ωB97M-V//ωB97X-D3(BJ) gives the gas-phase dissociation YEtCl2⁻ (rearranged) → YCl2 + C2H5⁻ (remark: not checked against measurements) a ΔE of dissociation at 0 K of 4.04 eV.

HSE06 on r2SCAN geometries predicts that an O atom (bonded to 1 Ga and 2 Zn at 1.87 to 1.90 Å) in amorphous In-Ga-Zn-O (In:Ga:Zn = 1:1:2) (quenched, defect-free, sample ID 6) (remark: such values missed their lab check; a learned potential made the glass) has a ¹⁷O NMR quadrupolar coupling parameter C_Q of 4.81 MHz.

HSE06 gives the Ag_Si defect in Si2ON2 [Cmc2_1, #36] a q_max (stable charge states) of 1 e and a lowest stable charge state of -3 e.

r2SCAN+rVV10 predicts that the reaction SiH2* → SiH* + H* (decomposition of an adsorbed fragment; the group's H moves to a surface Ge atom that is bonded to its site) bridging neighbouring atoms of two dimers in one row (Ge and Sn) on otherwise clean germanium (001)-(2×1) surface (2.56 nm² surface cell) (remark: not checked against measurements; the initial surface has a lower form; the surface rearranged as it relaxed) has a ΔE_r (product at best site found) of -0.26 eV.

optB88-vdW//rev-vdW-DF2 predicts that the reaction IrCp(CO)2* → Ir(cyclo[CCHCHCHCH])(CO)2* + H* on Al/Ir-terminated IrAl(110) (remark: the same calculation in rev-vdW-DF2 missed its lab check) has an intrinsic activation energy of the surface step, from the adsorbed reactant of 0.80 eV and a transition-state energy relative to the gas-phase reactant of -1.96 eV.

PBEsol predicts that wurtzite GaN with 8.33% Y on the cation sublattice (film orientation (0001), -2% biaxial strain, single quasi-random Ga44Y4N48 supercell, mono-domain) (remark: not checked against measurements) has a stiffness matrix element C11 of 328 GPa, a stiffness matrix element C12 of 152 GPa, a stiffness matrix element C13 of 115 GPa, a stiffness matrix element C33 of 350 GPa and a stiffness matrix element C44 of 75 GPa.

ωB97M-V//ωB97X-D3(BJ) gives the gas-phase dissociation MnBr⁻ → Mn + Br⁻ (remark: not checked against measurements) a ΔE of dissociation at 0 K of 1.05 eV.

ωB97X-D3(BJ) gives gaseous 1,4-C6H4(NH2)2 (name: 1,4-diaminobenzene) a N–H bond length of 1.009 angstrom, a C–N bond length of 1.410 angstrom, a length of the shortest C-C bond of 1.394 angstrom, a longest C–C bond distance of 1.400 angstrom and a C–H bond length of 1.095 angstrom.

r2SCAN predicts that C on O's site in a stack of monoclinic HfO2(010) between TiN(001) electrodes with 3.7 more O per nm² (N = 9.4×10¹³ cm⁻², 2.2 Å from the electrode's outermost plane at interface 1, site with 2 Hf and 1 Ti bonds) (remark: one site in one model) has a defect-induced gain in Bader electrons of the electrode of -0.46, a minimum bond length at the C atom (C–Ti bond) of 1.88 angstrom and a net atomic charge of C from Bader analysis of -1.78 e.

r2SCAN predicts that the L12 Al3Sc(111) / Si-terminated fluorite CoSi2(111) junction (listed from the bottom up, matched at 3:7 surface cells, strained by up to 0.3%, each crystal's close-packed rows turned from the last one's by 11°) (remark: an idealized interface) has an areal net Bader charge density of the lower Al3Sc slab of 7.3 e/nm² and an areal net Bader charge of the upper CoSi2 of -7.3 e/nm².

transition-state theory on r2SCAN+rVV10 predicts that the reaction Hf(NMe2)4 → Hf(NMe2)3* + NMe2* (Hf(NMe2)4 = tetrakis(dimethylamido)hafnium) at a full inhibitor layer of trimethylamine (bound by NMe3 → C3H8N* + ½ H2; 3.2 per nm²), less one molecule per cell, on bare Ru(0001) surface (cell footprint 1.57 nm², gas pressure set to 10 Pa) (remark: not checked against measurements; from a constrained structure, not a true saddle; the inhibitors move aside, over an unknown barrier; with estimated vibrations) has a log10(A / s⁻¹) for the reaction from the adsorbed state at 250 °C of 8.6 and a log10 k_fwd (k_fwd in s⁻¹, adsorbed reactant) at 250 °C of 4.9.

HSE06 predicts that substitutional N at the O site in amorphous In2O3 (4-fold O site, pre-defect In–O distances 2.06/2.08/2.19/2.24 Å) (remark: a learned potential made the glass; not checked against measurements, and a related check on crystals missed; one site in one model) has a transition level ε(+/-) measured from the VBM of 1.58 eV.